First-principles data

When Ag on Si's site in NiSi (Pnma) is calculated with r²SCAN (remark: not checked against measurements), the formation energy relative to the most stable Ag site in the extreme Ni-rich limit, where a native defect has zero formation energy is 0.00 eV, the formation energy relative to the most stable Ag site in the extreme Si-rich limit, where a native defect has zero formation energy is 2.11 eV and the defect formation energy relative to the lowest-energy Ag site, with chemical potentials halfway between their extremes is 0.00 eV.